Calculated properties

Formula & Method & Remark & Result & lab value \\
\hline
InAs/GaSb on In0.9375Al0.0625As(001) & HSE06 with spin–orbit coupling & - & conduction band offset Ec(GaSb) − Ec(InAs) 0.934 eV; valence band offset Ev(InAs) − Ev(GaSb) -0.599 eV; calculated band gap Eg of InAs 0.303 eV; calculated band gap Eg of GaSb 0.638 eV & the interface of GaSb with InAs: valence band offset = 0.51 eV (in size, InAs grown on GaSb); the interface of InAs with GaSb: conduction band offset = 0.88 eV (GaSb's edge is the higher, 300 K) \\
crystalline Pt₃Ag/ZrO₂, with 7 O/nm² at the interface & r2SCAN with HSE06 band edges & a learned potential made the glass; doubtful & hole barrier height 1.499 eV & - \\
Te(101̄0) grown on Ba₂Bi₂O₅(100) & r2SCAN+rVV10 & - & ideal work of separation 0.32 J m-2; closest atomic contact across the interface 2.14 Å; interface dipole 1.19 eV & - \\
Ni₂Ga₃/AlGaN₂(0001) contact & DFT-r2SCAN & - & specific interface energy γi 1.60 J m-2 & - \\